crystal	case	functional	remark	core-level Hf 4f7/2 binding energy (from the vacuum level of the adsorbate-free surface, calibrated to one measured line) [eV]
a-HfO<sub>2</sub> (6.7 F/nm²)	surface Hf atom (bonded to 4 O and 2 F, and to O of the adsorbate; 3.3 Å below the adsorbate-free surface's top heavy atom) beside intact adsorbed hexafluoroacetylacetone (enol), θ = 0.84 nm⁻²	HSE06 ΔSCF on r2SCAN+rVV10 geometries	its lab check passed, but had no case like this; one small patch, and a learned potential made the glass; the surface is metastable, as it has a lower form; its calibration, in a metal, may not carry over; a bond of the surface opens; less sure for a transition metal in a compound	22.84